| compound | system | functional | remark | result |
|---|---|---|---|---|
| O_i near the Al<sub>2</sub>O<sub>3</sub>/In<sub>0.5</sub>Ga<sub>0.5</sub>As(001) interface with As termination | 0.0 Å into the amorphous Al2O3 from interface 1, the upper As-terminated (001) face of In0.5Ga0.5As against Al2O3, bonded to 2 Al + 1 Ga at charge 0, bonded to 2 Al at charge -2 | HISS | one site in one model; one charge is only metastable; the glass itself may hold the carrier; the defect moves or rebonds away from this site; the same calculation in HSE06 missed its lab check | 0/-2 trap level above the In<sub>0.5</sub>Ga<sub>0.5</sub>As valence band edge 1.10 eV |
| near-interface V_P, fully strained (pseudomorphic) In<sub>0.5</sub>Ga<sub>0.5</sub>As on InP(001) | 2.3 angstroms inside the InP from interface 1 | TASK | one site in one model; one charge is only metastable; the same calculation in HSE06 missed its lab check | +3/+2 trap level above the In<sub>0.5</sub>Ga<sub>0.5</sub>As valence band edge -0.23 eV; +3/+1 trap level above the In<sub>0.5</sub>Ga<sub>0.5</sub>As valence band edge -0.50 eV; +2/+1 trap level above the In<sub>0.5</sub>Ga<sub>0.5</sub>As valence band edge -0.76 eV |
| an As vacancy near the interface of pseudomorphic In0.5Al0.5As on In0.5Ga0.5As(001) | 5.1 Å into the In0.5Al0.5As from interface 1, at a site bonded to 2 Al + 2 In | HSE06 | one site in one model; one charge is only metastable; the defect moves or rebonds away from this site; includes a wider rearrangement of the stack; not converged with the cell's size; this method missed its lab check | -2/-3 trap level above the In<sub>0.5</sub>Ga<sub>0.5</sub>As valence band edge 1.11 eV; (-2/-3) charge transition level below the CBM of In<sub>0.5</sub>Ga<sub>0.5</sub>As -0.59 eV; -2/-3 trap level above the In<sub>0.5</sub>Al<sub>0.5</sub>As valence band edge 1.33 eV; (-2/-3) charge transition level below the CBM of In<sub>0.5</sub>Al<sub>0.5</sub>As 0.01 eV |